compound; space group; case; functional; remark; result
monoclinic Fe2TiO5; C2/c, No. 15; Ni on the Fe site, 1 in 8; r2SCAN+rVV10; -; "total spin moment ms of the cell 2 Bohr magnetons; largest on-site spin moment 3.865 Bohr magnetons"
tetragonal Ru3CoAl4; P4/mmm, No. 123; Pt on the Co site, 1 in 4; PBEsol; -; density of states N(E) averaged over approximately EF ± 0.4 eV 0.652 states/eV per atom
rhombohedral BaCa2As2O8; R-3, No. 148; neutral O monovacancy (2-fold site), 26-atom cell, from the pure elements; r2SCAN; -; E_form 2.85 eV
orthorhombic Sc2Ni2Zn (010); Immm, No. 71; 7.7 Å film; r2SCAN+rVV10; -; computed electronic band gap 0.00 eV
hexagonal Mg6La2Ge3 (10-10); P-62m, No. 189; 21.3 Å film; r2SCAN+SOC; -; density of states N(E) averaged over approximately EF ± 0.2 eV 0.279 states/eV per atom
tetragonal NbRh2Pd; P4/mmm, No. 123; -; r2SCAN; -; density of states N(E) averaged over approximately EF ± 0.4 eV 0.631 states/eV per atom
rhombohedral KHS (11-20); R3m, No. 160; 7.4 Å film; PBEsol; -; EA 1.73 eV
tetragonal K2LiScCl6 (100); I4/m, No. 87; 13.8 Å film; HSE06; -; EA 2.95 eV
hexagonal Ti5Ta; P-62m, No. 189; Hf on the Ta site, 1 in 6; mBEEF; -; density of states N(E) averaged over approximately EF ± 0.4 eV 1.325 states/eV per atom
nine-layer rhombohedral BaRuO3; -; -; rev-vdW-DF2; -; density of states N(E) averaged over approximately EF ± 0.4 eV 0.596 states/eV per atom
tetragonal ordered Ba0.5Sr0.5MgBi2 (100); I4mm, No. 107; 9.3 Å film; PBEsol; -; workfunction 3.60 eV
Mg4IrCu2; -; slab model of the (0001) surface, about 14 Å thick (on the ordered crystal's own axes), with In for the outermost Mg; WC; -; density of states N(E) averaged over approximately EF ± 0.2 eV 0.453 states/eV per atom
tetragonal BaCaAsF (100); P4/nmm, No. 129; 9.4 Å film; HSE06; -; "average distance from each atom to its closest neighbor 2.687 Å; geometric slab thickness excluding atomic radii 7.795 Å; min. internuclear distance 2.490 Å"
trigonal InBSb2 (11-20); P3m1, No. 156; 8.1 Å film; BEEF-vdW; -; IP 4.65 eV
tetragonal BaLaCuO4; I4mm, No. 107; Cd on the Cu site, 1 in 5; r2SCAN; doubtful: the average over energy may be far from the value at the Fermi level itself, and can even change the other way; density of states N(E) averaged over approximately EF ± 0.4 eV 0.264 states/eV per atom
trigonal TiNb2Ru3 (10-10); P-3m1, No. 164; 3.8 Å film; HSE06; doubtful: it includes the strain energy of another functional's geometry; γ_surf 2.63 J m⁻²
Bi6As2SbS11; Cm; middle pair; PBEsol; -; "cell length a 19.77 Å; unit-cell parameter b 10.92 Å; c 13.87 Å; d_min(Sb–Sb) 4.258 Å"
rhombohedral BaGe7P12; R-3, No. 148; Al on the Ge site (6-fold site), 1 in 14; HSE06; doubtful; energy of substitution -0.50 eV
hexagonal CrN2; P63/mmc, No. 194; Nb on the Cr site, 1 in 18; PBEsol; -; energy of substitution 0.65 eV
full-Heusler MgPd2Sb (110); -; 4.6 Å film; WC; -; density of states N(E) averaged over approximately EF ± 0.2 eV 0.440 states/eV per atom
tetragonal BaLaTi2O6; P4/mmm, No. 123; neutral Ti monovacancy, 30-atom cell, from the pure elements; r2SCAN+D3(BJ); -; E_form 6.93 eV
cubic Cs2NaTiCl6 (110); Fm-3m, No. 225; 7.3 Å film; HSE06; -; largest on-site spin moment 0.859 Bohr magnetons
rhombohedral BiSbSe2Te; R3m, No. 160; -; r2SCAN+D3(BJ); -; directionally averaged hole effective mass (harmonic mean) 0.305 m_e
trigonal RbLiCrO4; P31c, No. 159; neutral Rb monovacancy, 42-atom cell; optB88-vdW; -; "total spin moment ms of the cell 0.999 Bohr magnetons; largest on-site spin moment 0.068 Bohr magnetons"